La2SbTe3 (P4/nmm)
functional: LDA
density of states within about 0.4 eV of the Fermi energy: 0.206 states/eV per atom

L12 Pt3Sn, Li incorporated on the Sn sublattice, 1 in 8
functional: WC
density of states within about 0.4 eV of the Fermi energy: 0.453 states/eV per atom

ordered Zr0.5Ti0.5AsTe (No. 44), neutral missing Ti atom, 30-atom cell
functional: HSE
density of states within about 0.4 eV of the Fermi energy: 0.314 states/eV per atom

ScHfZr2 (No. 123)
functional: r²SCAN
density of states within about 0.4 eV of the Fermi energy: 1.353 states/eV per atom

ScZnVO4 (No. 74), neutral missing vanadium atom, 28-atom cell
functional: BEEF-vdW
density of states within about 0.4 eV of the Fermi energy: 0.243 states/eV per atom
spin polarization near EF: 98.44 %
net spin magnetic moment per cell: 3 μ_B
largest local spin magnetic moment μ_spin: 1.118 μ_B

B2 PdAl (Pm-3m), Bi substituting for Al, 1 in 16
functional: optB88-vdW
density of states within about 0.4 eV of the Fermi energy: 0.325 states/eV per atom

Ag2Cu3 (No. 84), neutral antisite Ag on the Cu sublattice (next to 6 Ag and 6 Cu), 30-atom cell
functional: HSE
density of states within about 0.4 eV of the Fermi energy: 0.226 states/eV per atom

Ti3Nb13 (No. 38), Sc incorporated on the Nb sublattice (site 3 of 7), 1 in 26
functional: r²SCAN
density of states within about 0.4 eV of the Fermi energy: 1.401 states/eV per atom

FePtCuNi2 (No. 6)
functional: r²SCAN
density of states within about 0.4 eV of the Fermi energy: 0.850 states/eV per atom
spin polarization near EF: -61.54 %
largest local spin magnetic moment μ_spin: 3.010 μ_B

Ca2Zn4InGa3 (C222), Li substituting for Zn (site 1 of 3), 1 in 12
functional: r²SCAN+SOC
density of states within about 0.4 eV of the Fermi energy: 0.339 states/eV per atom

InPd4BiSb2 (Imm2)
functional: GGA-PBEsol
density of states within about 0.4 eV of the Fermi energy: 0.475 states/eV per atom
modulus of rigidity (Hill average): 25.48 GPa
Young's modulus (Voigt–Reuss–Hill average): 71.24 GPa
frequency of the highest optical mode at Γ in the computed cell: 200.0 cm^-1
energy of mixing ΔE_mix (reference states: InPd4Sb3 and InPd4Bi3, both in space group Imm2): 6.440 meV/atom
polycrystalline Poisson's ratio ν (Hill average): 0.398

Co3Si2 (No. 164), Al incorporated on the Si sublattice, 1 in 12
functional: r²SCAN+SOC
density of states within about 0.4 eV of the Fermi energy: 0.480 states/eV per atom

Rh2CuSi (No. 225)
functional: HSE
density of states within about 0.4 eV of the Fermi energy: 0.260 states/eV per atom

SrCuAl2 (No. 166), Zr incorporated on the Sr sublattice, 1 in 8
functional: HISS
density of states within about 0.4 eV of the Fermi energy: 0.380 states/eV per atom

MgNi2O4 (No. 63), Ge incorporated on the Ni sublattice, 1 in 12
functional: HSE
density of states within about 0.4 eV of the Fermi energy: 0.016 states/eV per atom
net spin magnetic moment per cell: 12 μ_B
largest local spin magnetic moment μ_spin: 1.633 μ_B

MnSb2 (No. 205), (111) slab, 7.5 Å film
functional: vdW-DF-cx
density of states within about 0.4 eV of the Fermi energy: 0.639 states/eV per atom
spin polarization near EF: -7.29 %
largest local spin magnetic moment μ_spin: 3.346 μ_B